Computed values

crystal & space group & theory & result \\
\hline
Ag5PS4Cl2 & Amm2 & r2SCAN & elastic constant (C44) 11.7 GPa; elastic constant (C55) 10.6 GPa; elastic constant (C66) 3.2 GPa \\
GaAl7N8 & Cm & r2SCAN & elastic constant (C46) -0.8 GPa \\
HfSnSi₂O₇ & C2 & r2SCAN & elastic constant (C11) 288 GPa; elastic constant (C12) 64.1 GPa; elastic constant (C13) 98.5 GPa; elastic constant (C22) 156 GPa; elastic constant (C23) 106 GPa; elastic constant (C33) 208 GPa \\
ordered CuIn₀.₅Al₀.₅S₂ & I4̄ & r2SCAN & elastic constant (C11) 105 GPa; elastic constant (C12) 65.6 GPa; elastic constant (C13) 68.5 GPa; elastic constant (C33) 108 GPa; elastic constant (C44) 44.1 GPa; elastic constant (C66) 42.9 GPa \\